Calculated properties

Co2Cu5 (C2/m), (100) surface, 12.3 Å film
functional: GGA-PBEsol
work function: 4.78 eV